Computed values

Compound	System	Functional	Remark	Result
isolated neutral Hf–Os atom pair	lowest-energy state found, separate α and β spatial orbitals	scalar-relativistic r2SCAN	-	difference between the numbers of majority- and minority-spin electrons at 0.45 Å 0.00; difference between the numbers of majority- and minority-spin electrons at 0.5 Å 2; difference between the numbers of majority- and minority-spin electrons at 0.6 Å 2; difference between the numbers of majority- and minority-spin electrons at 0.7 Å 2; difference between the numbers of majority- and minority-spin electrons at 0.8 Å 2; difference between the numbers of majority- and minority-spin electrons at 1.6 Å 0.00
isolated neutral P–Sr atom pair	lowest-energy state found, separate α and β spatial orbitals	scalar-relativistic r2SCAN	-	difference between the numbers of majority- and minority-spin electrons at 1.1 Å 1; difference between the numbers of majority- and minority-spin electrons at 1.2 Å 1; difference between the numbers of majority- and minority-spin electrons at 1.3 Å 1; difference between the numbers of majority- and minority-spin electrons at 1.4 Å 1; difference between the numbers of majority- and minority-spin electrons at 1.5 Å 1; difference between the numbers of majority- and minority-spin electrons at 1.6 Å 1
isolated neutral Cr–Os atom pair	lowest-energy state found, separate α and β spatial orbitals	scalar-relativistic r2SCAN	spin-contaminated, so the true ground state's may differ	difference between the numbers of majority- and minority-spin electrons at 1.8 Å 2; difference between the numbers of majority- and minority-spin electrons at 2 Å 2
an isolated pair of neutral Cr and Y atoms	lowest electronic state found, spin-unrestricted	scalar-relativistic r2SCAN	spin-contaminated, so the true ground state's may differ	difference between the numbers of majority- and minority-spin electrons at 2 Å 3; difference between the numbers of majority- and minority-spin electrons at 2.2 Å 3
isolated neutral Mn–Ga atom pair	lowest-energy state found, separate α and β spatial orbitals	scalar-relativistic CCSD(T)	unlike r2SCAN's	difference between the numbers of majority- and minority-spin electrons at 1.1 Å 0.00
isolated neutral Mg–Sr atom pair	lowest-energy state found, separate α and β spatial orbitals	scalar-relativistic CCSD(T)	unlike r2SCAN's	difference between the numbers of majority- and minority-spin electrons at 0.7 Å 2; difference between the numbers of majority- and minority-spin electrons at 0.8 Å 2; difference between the numbers of majority- and minority-spin electrons at 0.9 Å 2; difference between the numbers of majority- and minority-spin electrons at 1 Å 2; difference between the numbers of majority- and minority-spin electrons at 2.6 Å 0.00; difference between the numbers of majority- and minority-spin electrons at 2.8 Å 0.00
isolated neutral Al–Pt atom pair	lowest-energy state found, separate α and β spatial orbitals	scalar-relativistic PBE0	unlike r2SCAN's	difference between the numbers of majority- and minority-spin electrons at 1 Å 1
isolated neutral Pd–Hg atom pair	lowest-energy state found, separate α and β spatial orbitals	scalar-relativistic CCSD(T)	unlike r2SCAN's	difference between the numbers of majority- and minority-spin electrons at 1 Å 0.00; difference between the numbers of majority- and minority-spin electrons at 1.2 Å 4
an isolated pair of neutral Br and Xe atoms	lowest electronic state found, spin-unrestricted	scalar-relativistic PBE0	unlike r2SCAN's	difference between the numbers of majority- and minority-spin electrons at 0.5 Å 3
an isolated pair of neutral K and Rb atoms	lowest electronic state found, spin-unrestricted	scalar-relativistic PBE0	unlike r2SCAN's	difference between the numbers of majority- and minority-spin electrons at 1.1 Å 2
isolated neutral Ca–W atom pair	lowest-energy state found, separate α and β spatial orbitals	scalar-relativistic Hartree-Fock	unlike r2SCAN's	difference between the numbers of majority- and minority-spin electrons at 2.4 Å 4; difference between the numbers of majority- and minority-spin electrons at 2.6 Å 4
an isolated pair of neutral Mo and W atoms	lowest electronic state found, spin-unrestricted	scalar-relativistic Hartree-Fock	unlike r2SCAN's	difference between the numbers of majority- and minority-spin electrons at 0.4 Å 4